DFT results

Task: estimate the HSE06@PBE result for corundum-type In2O3 [R-3c] (-1% biaxial strain in the (11-20) plane).
Answer: calculated band-gap energy 2.70 eV
Measurements on unstrained In2O3 (corundum (α), R-3c) find an optical gap of 3.7 eV.

Q: What does HSE06@PBE give for the silver gold bromide AgAuBr2 [P3m1, trigonal] (remark: doubtful: the step to a band edge, which was taken from another method's bands, may not hold here)?
A: The calculated band-gap energy is 1.09 eV.

Q: What does GW (G0W0@PBE) give for ordered In0.25Ga0.25Al0.5P [Pmm2, orthorhombic]?
A: The calculated band-gap energy is 2.14 eV.

Task: estimate the DFT-r2SCAN result for the lead zirconium tin oxide Pb2ZrSnO6 [Amm2, orthorhombic].
Answer: calculated band-gap energy 2.76 eV

Task: estimate the DFT-PBEsol result for zincblende AlSb.
Answer: calculated band-gap energy 1.18 eV
Experiment gives it a band gap of 1.62 eV (zincblende).

Q: What does DFT-r2SCAN give for a two-dimensional (2D) nanosheet of Ca2CuO2Br2 (biaxial strain ε∥ = +0.8%)?
A: The calculated band-gap energy is 0.00 eV.

Task: estimate the DFT-HSE06 result for HgZnS2 [P3m1].
Answer: calculated band-gap energy 1.37 eV

Task: estimate the DFT-PBEsol result for a sheet of InSbTe3.
Answer: calculated band-gap energy 0.00 eV

Task: estimate the HSE06@PBE result for KInP2S7 [C2, monoclinic] (+1.5% biaxial strain parallel to (010)).
Answer: calculated band-gap energy 3.11 eV

Q: What does DFT-r2SCAN give for Ge2Bi2Te5 [Cm, monoclinic] ([100] axis strained uniaxially by +0.75%)?
A: The calculated band-gap energy is 0.28 eV.

Task: estimate the LAK result for ordered Ga0.75Al0.25N [P3m1, trigonal] ([0001] axis strained uniaxially by -1.6%).
Answer: calculated band-gap energy 3.13 eV
Measurements on Ga0.75Al0.25N (alloy, amorphous) find an optical gap of 4.1 eV (film, from transmission cutoff near 300 nm, UV-visible transmission).

Q: What does PBEsol+D3(BJ)+SOC give for the zinc indium sulfide ZnIn2S4 [I-4, tetragonal]?
A: The calculated band-gap energy is 1.49 eV.
As measured, ZnIn2S4 (phase not stated) has a band gap of 2.96 eV (single crystal, 80 K, cathodoluminescence).